Calculated properties

HSE06 hybrid DFT predicts that Na2HgO2 in I4/mmm has a formation energy of -1.1 eV per atom.

r2SCAN meta-GGA predicts that ScHf7O16 in Fm-3m has a formation energy of -3.6 eV per atom.

r2SCANh gives HgSn4S8 in R-3m a formation energy of -0.4 eV per atom.

r2SCAN+rVV10 predicts that YIrCu in Imma has a formation energy of -0.6 eV per atom.